Calculated properties

Compound	Space group	System	Theory	Volume [Å³/atom]
ordered W0.5Mo0.5S1.5Se0.5	No. 156	-3% biaxial strain in the (0001) plane	PBE+D3(BJ)	17.0
Ga6P3As2Sb	No. 8	+2% biaxial strain in the (010) plane	MACE-MPA-0+D3(BJ) (machine-learned potential)	22.9
potassium bismuth niobium oxide K2BiNbO6	No. 25	-	MACE-MPA-0 (machine-learned potential)	14.7
chalcopyrite copper gallium ditelluride	-	-0.75% uniaxial strain along [001]	DFT (PBE)	28.2